DFT results

the gas-phase dissociative ionization e⁻ + SiHBrI → SiBrI + H⁺ + 2 e⁻ | ωB97M-V//ωB97X-D3(BJ) (remark: not checked against measurements) | 0 K thermochemical threshold energy: 15.40 eV
amorphous InGaZnO4, O atom (bonded to 1 Ga and 2 Zn; 2.49 Å from the defect) at an O vacancy holding two H (charge +2; as one H on metal and a hydroxyl; the missing O was bonded to 2 In, 1 Ga and 1 Zn; nearest metals In at 2.0 Å, Zn at 2.1 Å, Ga at 2.3 Å, In at 2.8 Å and Zn at 3.2 Å) | HSE06 on r2SCAN geometries (remark: such values missed their lab check; a learned potential made the glass) | ¹⁷O C_Q: 5.85 MHz
wurtzite aluminium nitride, Tc_Al center, charge 0, atom: N with 3 Al at 1.87 to 1.88 Å and 1 Tc at 1.99 Å, 2.0 Å from the defect | r2SCAN ΔSCF (remark: such values missed their lab check) | EB(N 1s) − EB(N 1s, perfect crystal): -0.05 eV | N 1s BE shift due to initial-state effects, relative to the perfect lattice: 0.32 eV | screening contribution to the N 1s binding-energy shift with respect to the pristine crystal: -0.37 eV
gas-phase dissociation SiBr(OMe)3 → SiBr(OMe)2 + OCH3 | ωB97M-V//ωB97X-D3(BJ) (remark: not checked against measurements) | bond dissociation energy at 0 K: 5.20 eV
S substitution for Si at the (131) TB of C54 TiSi2, solute on the silicon site, offset 1.5 Å from the boundary plane, 0.73 nm² of GB area per solute, lattice constants a < b < c | r²SCAN (remark: not checked against measurements) | solute segregation energy, referenced to a substitutional site in bulk TiSi2 (negative values favour segregation): -0.24 eV
gaseous RuOF4, name: tetrafluorooxoruthenium | ωB97M-V//ωB97X-D3(BJ) (remark: not checked against measurements; unsure, as CCSD(T) disagrees) | IE_v: 12.41 eV
bare Cu(111), reaction [C4H9S]* + Hf(NMe2)4 → NMe2* + [C4H9S]Hf(NMe2)3* (Hf(NMe2)4 = tetrakis(dimethylamido)hafnium) at a full inhibitor layer of diethyl sulfide (bound by Et2S → C4H9S* + ½ H2; 2.7 per nm²), less one molecule per cell,, 1.48 nm² cell, gas at 10 Pa | transition-state theory on r2SCAN+rVV10 (remark: not checked against measurements; the product can fall back, so it assumes a further step that takes 1 s; with estimated vibrations) | log10 of the net rate per site in s⁻¹ at 150 °C, ignoring competing reactions: -22.0 | log10 of the net rate per site in s⁻¹ at 250 °C, ignoring competing reactions: -21.4 | log10 of the net rate per site in s⁻¹ at 350 °C, ignoring competing reactions: -20.9
gaseous CuCp(PMe3), name: (cyclopentadienyl)(trimethylphosphine)copper | ωB97M-V//ωB97X-D3(BJ) | energy of the optimised cation relative to the vertically ionised molecule: -0.18 eV